tBuCOOH adsorbed on amorphous SiO2 with 2.1 OSiMe3 and 2.1 OH per nm², coverage 0.69 per nm², reacted: C6H13O2 (with CH3 from the surface, on Si)
functional: ωB97M-V//r2SCAN+rVV10
remark: not checked against measurements; one small patch, and a learned potential made the glass; the surface is metastable, as it has a lower form; other products may be lower
energy of reactive adsorption from the gas phase, negative for exothermic adsorption: -1.31 eV